We ran HSE06+D3(BJ) on an atomically thin sheet of rhombohedral boron monoselenide (BSe) (R$\bar{3}$m, rhombohedral) (4L) and found that its IP is 5.51 eV.
When the (010) face of monoclinic disodium cyanamide (Na$_2$CN$_2$) (C2/m, monoclinic) (d$_{slab}$ = 19.8 Å) is calculated with PBEsol, the IP is 4.42 eV.
We ran r2SCAN on the (11-20) surface of CdAlSbS (R3m) (6.4 Å film) and found that its IP is 5.51 eV.
We ran LDA on an atomically thin sheet of monoclinic Bi$_2$Sb$_2$Ga$_2$Te$_9$ (C2/m, monoclinic) (1L) and found that its IP is 4.91 eV.
When the monoclinic Cs$_2$PbSbH (010) surface (P2$_1$/m, monoclinic) (d$_{slab}$ = 7.0 Å) is calculated with PBEsol+D3(BJ), the IP is 2.72 eV.
When the rhombohedral Pb$_3$CdTe$_4$ (11$\bar{2}$0) surface (R$\bar{3}$m, rhombohedral) (d$_{slab}$ = 6.7 Å) is calculated with r2SCAN, the IP is 4.84 eV.
When an atomically thin sheet of trigonal ZrSn$_2$Se$_6$ (P$\bar{3}$1m, trigonal) (2L) is calculated with SOGGA, the IP is 5.99 eV.
We ran TM on an atomically thin sheet of trigonal Hf$_2$SnS$_6$ (P$\bar{3}$1m, trigonal) (2L) and found that its IP is 6.65 eV.